alpha-titanium | HSE06+D3 | elastic stiffness c33 247 GPa | elastic stiffness c44 78.0 GPa | elastic stiffness c66 76.5 GPa [observed: C33 180.7 GPa (hcp, single crystal, 298 K), C44 46.5 GPa (single crystal), C66 35 GPa (hcp)]
CsCl-type TmCd | DFT-PBE | elastic stiffness c33 79.5 GPa | elastic stiffness c44 45.3 GPa | elastic stiffness c66 45.3 GPa